crystal  symmetry  theory  remark  ΔE_mix vs. I4mm Fr2AsOF5 and I4mm Fr2AsOCl5 [meV per atom]
Fr2AsOClF4  I4mm, tetragonal  optB86b-vdW  doubtful: it includes the strain energy of another functional's geometry  28.77